Computed values

1. CSi7 in Amm2, neutral oxygen interstitial, calculated in a cell of 32 atoms: r2SCAN greatest distance moved by any host atom 0.384 Å
2. 3C-AlN, neutral hydrogen interstitial, calculated in a cell of 54 atoms: r2SCAN greatest distance moved by any host atom 0.144 Å
3. diamond cubic Si, neutral lithium interstitial, calculated in a cell of 32 atoms: PBEsol greatest distance moved by any host atom 0.087 Å
4. ordered Al0.75In0.25 in I4/mmm, neutral carbon interstitial, calculated in a cell of 36 atoms: PBEsol greatest distance moved by any host atom 0.389 Å
5. InSc3YN5 in Cm, neutral lithium interstitial, calculated in a cell of 30 atoms: PBEsol greatest distance moved by any host atom 0.312 Å
6. Mg3GaAlO6 in R3m, neutral Al interstitial, 44-atom cell: r2SCAN greatest distance moved by any host atom 1.322 Å
7. Al4Ag3 in I4/mmm, neutral nitrogen interstitial, calculated in a cell of 35 atoms: PBEsol greatest distance moved by any host atom 0.296 Å
8. Al4Se3S in P3m1, neutral Cu interstitial, 32-atom cell: PBE+D3(BJ) greatest distance moved by any host atom 0.166 Å
9. Ga2SiO5 in Pnma, neutral native silicon interstitial, calculated in a cell of 32 atoms: PBE greatest distance moved by any host atom 0.905 Å
10. alpha-quartz SiO2, neutral native oxygen interstitial, calculated in a cell of 27 atoms: LDA greatest distance moved by any host atom 0.891 Å
11. ordered MoS0.5Se1.5 in P3m1, neutral native sulfur interstitial, calculated in a cell of 24 atoms: r²SCAN+D3(BJ) greatest distance moved by any host atom 1.458 Å
12. ordered Hf2TiSi0.5Ge0.5O8 in P-4m2, neutral missing oxygen atom (site 2 of 4), calculated in a cell of 24 atoms: PBEsol greatest distance moved by any host atom 0.146 Å